With DFT (r2SCAN), we obtain for a neutral O vacancy (VO) in strontium tantalum oxide (Sr₃Ta₄O₁₂) (#204) a change in net magnetic moment per vacancy of 0.00 Bohr magnetons. With DFT (r2SCAN), we obtain for a neutral N vacancy (VN) in magnesium titanium nitride (MgTi₃N₄) (#65) a change in net magnetic moment per vacancy of 0.00 Bohr magnetons. With DFT (r2SCAN), we obtain for a neutral O vacancy (VO) in cuprite (Cu₂O) a change in net magnetic moment per vacancy of 0.00 Bohr magnetons. Calculations on a neutral Cu vacancy in Cu2HgIn2S5 (C2221) with DFT (r2SCAN) yield a change in net magnetic moment per vacancy of 0.00 Bohr magnetons. With DFT (r2SCAN), we obtain for a neutral Zn vacancy (VZn) in La-Pd-Zn compound La₃Pd₄Zn₄ (#71) a change in net magnetic moment per vacancy of 0.00 Bohr magnetons. With DFT (r2SCAN), we obtain for a neutral Ni vacancy (VNi) in Ti-Ni-Cu compound TiNi₂Cu (#59) a change in net magnetic moment per vacancy of 0.00 Bohr magnetons. Calculations on a neutral Mg vacancy in MgAuZn2 (I4/mmm) with DFT (r2SCAN) yield a change in net magnetic moment per vacancy of 0.00 Bohr magnetons. With DFT (r2SCAN), we obtain for a neutral O vacancy (VO) in barium scandium oxide (Ba₂Sc₂O₅) (#55) a change in net magnetic moment per vacancy of 0.00 Bohr magnetons. Calculations on a neutral Ag vacancy (VAg) in silver indium gallium selenide (Ag₃InGa₂Se₆) (#82) with DFT (r2SCAN) yield a change in net magnetic moment per vacancy of 0.00 Bohr magnetons. Calculations on a neutral Se vacancy in Nb2Pd3Se8 (Pbam) with DFT (r2SCAN) yield a change in net magnetic moment per vacancy of 0.00 Bohr magnetons. With DFT (r2SCAN), we obtain for a neutral O vacancy (VO) in ordered Hf₀.₅Zr₀.₅O₂ (#115) a change in net magnetic moment per vacancy of 0.00 Bohr magnetons. With HSE06+D3, we obtain for a neutral Se vacancy in Ca2Bi2Se5 (P-3m1) a change in net magnetic moment per vacancy of 0.00 Bohr magnetons.